Within RPBE on rescaled r2SCAN geometries, interstitial S in CoSi [P213] (under 1 bar of S2, if no compound forms) (remark: not checked against measurements; the small cell strains the interstitial, raising its energy) is found to have a log10 of the solubility in S atoms per host atom (100 °C) of -85.4, a log10 of the solubility in S atoms per host atom (400 °C) of -49.6 and a log10 of the solubility in S atoms per host atom (800 °C) of -32.9.

A S interstitial defect in tetragonal Al3Ru2 [I4/mmm] (p(S2) = 1 bar, compound formation neglected) was studied in RPBE on rescaled r2SCAN geometries (remark: not checked against measurements), where its log10 of the solubility in S atoms per host atom (100 °C) equals -29.8, its log10 of the solubility in S atoms per host atom (400 °C) equals -19.1 and its log10 of the solubility in S atoms per host atom (800 °C) equals -14.0.